DFT results

crystal, symmetry, system, method, remark, result
C2PtRb2, P-3m1, constrained to the K2PtC2 lattice, DFT (PBE), doubtful, static dielectric constant κ 10.8
VTiCN, R3m, +1.2% uniaxial strain along [0001], DFT (PBEsol), -, average volume per atom 9.1 A^3/atom